{"formula": "trigonal Na2Co3Al2O9", "sg": "P-3m1", "xc": "the learned potential PET-OMATPES, at its own relaxed structure and not DFT's", "MLIP equilibrium volume V0 [A^3/atom]": 10.97, "formation energy from geometry optimization with a machine learning interatomic potential alone [eV atom⁻¹]": -1.975, "energy above the hull after geometry optimization with a machine-learning force field alone [meV per atom]": 87}
{"formula": "CaB4O7", "sg": "Cm", "xc": "the learned potential PET-MAD, at its own relaxed structure and not DFT's", "MLIP equilibrium volume V0 [A^3/atom]": 7.89, "formation energy from geometry optimization with a machine learning interatomic potential alone [eV atom⁻¹]": -2.693, "energy above the hull after geometry optimization with a machine-learning force field alone [meV per atom]": 118}
{"formula": "KZnSb", "sg": "P4/nmm", "xc": "the learned potential PET-MAD, at its own relaxed structure and not DFT's", "MLIP equilibrium volume V0 [A^3/atom]": 28.84, "formation energy from geometry optimization with a machine learning interatomic potential alone [eV atom⁻¹]": -0.496, "energy above the hull after geometry optimization with a machine-learning force field alone [meV per atom]": 47}
{"formula": "triclinic BaBe4O5", "sg": "P-1", "xc": "the learned potential PET-MAD, at its own relaxed structure and not DFT's", "MLIP equilibrium volume V0 [A^3/atom]": 11.11, "formation energy from geometry optimization with a machine learning interatomic potential alone [eV atom⁻¹]": -2.862, "energy above the hull after geometry optimization with a machine-learning force field alone [meV per atom]": 101}
{"formula": "monoclinic CoFeAsO5", "sg": "C2/c", "xc": "a learned potential, which relaxed it where DFT didn't", "MLIP equilibrium volume V0 [A^3/atom]": 11.65, "formation energy from geometry optimization with a machine learning interatomic potential alone [eV atom⁻¹]": -1.550, "energy above the hull after geometry optimization with a machine-learning force field alone [meV per atom]": 23}
{"formula": "SnCl2", "sg": "Amm2", "xc": "a learned potential, which relaxed it where DFT didn't", "MLIP equilibrium volume V0 [A^3/atom]": 25.25, "formation energy from geometry optimization with a machine learning interatomic potential alone [eV atom⁻¹]": -1.146, "energy above the hull after geometry optimization with a machine-learning force field alone [meV per atom]": 20}
{"formula": "HoMgCu2Au2", "sg": "C2221", "xc": "the learned potential PET-OMat, at its own relaxed structure and not DFT's", "MLIP equilibrium volume V0 [A^3/atom]": 17.72, "formation energy from geometry optimization with a machine learning interatomic potential alone [eV atom⁻¹]": -0.453, "energy above the hull after geometry optimization with a machine-learning force field alone [meV per atom]": 81}
{"formula": "orthorhombic LiNiP", "sg": "Pnma", "xc": "the learned potential PET-OMATPES, at its own relaxed structure and not DFT's", "MLIP equilibrium volume V0 [A^3/atom]": 12.21, "formation energy from geometry optimization with a machine learning interatomic potential alone [eV atom⁻¹]": -0.721, "energy above the hull after geometry optimization with a machine-learning force field alone [meV per atom]": -20}
{"formula": "orthorhombic europium orthosilicate (Eu2SiO4)", "sg": "Fddd", "xc": "the learned potential PET-OMATPES, at its own relaxed structure and not DFT's", "MLIP equilibrium volume V0 [A^3/atom]": 14.88, "formation energy from geometry optimization with a machine learning interatomic potential alone [eV atom⁻¹]": -3.199, "energy above the hull after geometry optimization with a machine-learning force field alone [meV per atom]": -30}
{"formula": "rhombohedral Ca4MnO5", "sg": "R3m", "xc": "a learned potential, which relaxed it where DFT didn't", "MLIP equilibrium volume V0 [A^3/atom]": 13.44, "formation energy from geometry optimization with a machine learning interatomic potential alone [eV atom⁻¹]": -2.999, "energy above the hull after geometry optimization with a machine-learning force field alone [meV per atom]": 46}
{"formula": "hexagonal Li2V8O5N5", "sg": "P-6m2", "xc": "the learned potential PET-OMATPES, at its own relaxed structure and not DFT's", "MLIP equilibrium volume V0 [A^3/atom]": 8.37, "formation energy from geometry optimization with a machine learning interatomic potential alone [eV atom⁻¹]": -1.885, "energy above the hull after geometry optimization with a machine-learning force field alone [meV per atom]": 32}
{"formula": "monoclinic CaNb2N4", "sg": "P2/c", "xc": "the learned potential PET-MAD, at its own relaxed structure and not DFT's", "MLIP equilibrium volume V0 [A^3/atom]": 13.97, "formation energy from geometry optimization with a machine learning interatomic potential alone [eV atom⁻¹]": -1.186, "energy above the hull after geometry optimization with a machine-learning force field alone [meV per atom]": 35}
{"formula": "monoclinic RbCaZrF7", "sg": "C2/c", "xc": "the learned potential PET-MAD, at its own relaxed structure and not DFT's", "MLIP equilibrium volume V0 [A^3/atom]": 14.63, "formation energy from geometry optimization with a machine learning interatomic potential alone [eV atom⁻¹]": -3.970, "energy above the hull after geometry optimization with a machine-learning force field alone [meV per atom]": 8}
{"formula": "SnNbO3", "sg": "R-3", "xc": "a learned potential, which relaxed it where DFT didn't", "MLIP equilibrium volume V0 [A^3/atom]": 15.74, "formation energy from geometry optimization with a machine learning interatomic potential alone [eV atom⁻¹]": -2.138, "energy above the hull after geometry optimization with a machine-learning force field alone [meV per atom]": 193}
{"formula": "MnAuF6", "sg": "P-1", "xc": "a learned potential, which relaxed it where DFT didn't", "MLIP equilibrium volume V0 [A^3/atom]": 13.31, "formation energy from geometry optimization with a machine learning interatomic potential alone [eV atom⁻¹]": -1.813, "energy above the hull after geometry optimization with a machine-learning force field alone [meV per atom]": 21}
{"formula": "monoclinic CuHgO2", "sg": "P2_1/c", "xc": "a learned potential, which relaxed it where DFT didn't", "MLIP equilibrium volume V0 [A^3/atom]": 12.58, "formation energy from geometry optimization with a machine learning interatomic potential alone [eV atom⁻¹]": -0.571, "energy above the hull after geometry optimization with a machine-learning force field alone [meV per atom]": 37}
{"formula": "tetragonal Na2MnSe4", "sg": "I-42d", "xc": "a learned potential, which relaxed it where DFT didn't", "MLIP equilibrium volume V0 [A^3/atom]": 25.76, "formation energy from geometry optimization with a machine learning interatomic potential alone [eV atom⁻¹]": -0.803, "energy above the hull after geometry optimization with a machine-learning force field alone [meV per atom]": 59}
{"formula": "monoclinic SrCo2RuO6", "sg": "C2", "xc": "a learned potential, which relaxed it where DFT didn't", "MLIP equilibrium volume V0 [A^3/atom]": 12.43, "formation energy from geometry optimization with a machine learning interatomic potential alone [eV atom⁻¹]": -1.639, "energy above the hull after geometry optimization with a machine-learning force field alone [meV per atom]": 43}
{"formula": "K2Na12Cd2O9", "sg": "I-4m2", "xc": "a learned potential, which relaxed it where DFT didn't", "MLIP equilibrium volume V0 [A^3/atom]": 14.67, "formation energy from geometry optimization with a machine learning interatomic potential alone [eV atom⁻¹]": -1.334, "energy above the hull after geometry optimization with a machine-learning force field alone [meV per atom]": 70}
{"formula": "tetragonal K2Tl8Se5", "sg": "I422", "xc": "a learned potential, which relaxed it where DFT didn't", "MLIP equilibrium volume V0 [A^3/atom]": 30.14, "formation energy from geometry optimization with a machine learning interatomic potential alone [eV atom⁻¹]": -0.530, "energy above the hull after geometry optimization with a machine-learning force field alone [meV per atom]": 0.0}
{"formula": "KCo2Ga4", "sg": "P4/mmm", "xc": "the learned potential PET-OMATPES, at its own relaxed structure and not DFT's", "MLIP equilibrium volume V0 [A^3/atom]": 19.09, "formation energy from geometry optimization with a machine learning interatomic potential alone [eV atom⁻¹]": -0.058, "energy above the hull after geometry optimization with a machine-learning force field alone [meV per atom]": 172}
{"formula": "YCrF6", "sg": "Fm-3m", "xc": "the learned potential PET-OMATPES, at its own relaxed structure and not DFT's", "MLIP equilibrium volume V0 [A^3/atom]": 16.87, "formation energy from geometry optimization with a machine learning interatomic potential alone [eV atom⁻¹]": -3.761, "energy above the hull after geometry optimization with a machine-learning force field alone [meV per atom]": 59}
{"formula": "orthorhombic lithium thioantimonate (Li3SbS4)", "sg": "Fdd2", "xc": "a learned potential, which relaxed it where DFT didn't", "MLIP equilibrium volume V0 [A^3/atom]": 20.69, "formation energy from geometry optimization with a machine learning interatomic potential alone [eV atom⁻¹]": -0.956, "energy above the hull after geometry optimization with a machine-learning force field alone [meV per atom]": 67}
{"formula": "hexagonal Hf2Os3Ir3", "sg": "P6_3/mmc", "xc": "the learned potential PET-MAD, at its own relaxed structure and not DFT's", "MLIP equilibrium volume V0 [A^3/atom]": 15.36, "formation energy from geometry optimization with a machine learning interatomic potential alone [eV atom⁻¹]": -0.435, "energy above the hull after geometry optimization with a machine-learning force field alone [meV per atom]": 185}
{"formula": "tetragonal MnRu2P2", "sg": "I4/mmm", "xc": "the learned potential PET-OMATPES, at its own relaxed structure and not DFT's", "MLIP equilibrium volume V0 [A^3/atom]": 14.46, "formation energy from geometry optimization with a machine learning interatomic potential alone [eV atom⁻¹]": -0.584, "energy above the hull after geometry optimization with a machine-learning force field alone [meV per atom]": 78}
{"formula": "tetragonal KEuAu5Ge3", "sg": "P4mm", "xc": "the learned potential PET-OMATPES, at its own relaxed structure and not DFT's", "MLIP equilibrium volume V0 [A^3/atom]": 21.94, "formation energy from geometry optimization with a machine learning interatomic potential alone [eV atom⁻¹]": -0.389, "energy above the hull after geometry optimization with a machine-learning force field alone [meV per atom]": 33}
{"formula": "hexagonal KTi3Co2In6", "sg": "P6/mmm", "xc": "a learned potential, which relaxed it where DFT didn't", "MLIP equilibrium volume V0 [A^3/atom]": 20.82, "formation energy from geometry optimization with a machine learning interatomic potential alone [eV atom⁻¹]": -0.149, "energy above the hull after geometry optimization with a machine-learning force field alone [meV per atom]": 102}
{"formula": "orthorhombic LiMgSbO4", "sg": "Imma", "xc": "a learned potential, which relaxed it where DFT didn't", "MLIP equilibrium volume V0 [A^3/atom]": 11.15, "formation energy from geometry optimization with a machine learning interatomic potential alone [eV atom⁻¹]": -2.279, "energy above the hull after geometry optimization with a machine-learning force field alone [meV per atom]": 21}
{"formula": "tetragonal Tl7Fe2O2Cl8", "sg": "I4/mmm", "xc": "a learned potential, which relaxed it where DFT didn't", "MLIP equilibrium volume V0 [A^3/atom]": 24.22, "formation energy from geometry optimization with a machine learning interatomic potential alone [eV atom⁻¹]": -1.161, "energy above the hull after geometry optimization with a machine-learning force field alone [meV per atom]": 35}
{"formula": "HgPdC2N2", "sg": "Immm", "xc": "a learned potential, which relaxed it where DFT didn't", "MLIP equilibrium volume V0 [A^3/atom]": 15.08, "formation energy from geometry optimization with a machine learning interatomic potential alone [eV atom⁻¹]": 0.566, "energy above the hull after geometry optimization with a machine-learning force field alone [meV per atom]": 700}
{"formula": "cubic Ba2MnPtO6", "sg": "Fm-3m", "xc": "the learned potential PET-OMATPES, at its own relaxed structure and not DFT's", "MLIP equilibrium volume V0 [A^3/atom]": 12.64, "formation energy from geometry optimization with a machine learning interatomic potential alone [eV atom⁻¹]": -2.067, "energy above the hull after geometry optimization with a machine-learning force field alone [meV per atom]": 99}
{"formula": "monoclinic GdCu2I5", "sg": "C2/c", "xc": "the learned potential PET-OMATPES, at its own relaxed structure and not DFT's", "MLIP equilibrium volume V0 [A^3/atom]": 35.05, "formation energy from geometry optimization with a machine learning interatomic potential alone [eV atom⁻¹]": -0.905, "energy above the hull after geometry optimization with a machine-learning force field alone [meV per atom]": 39}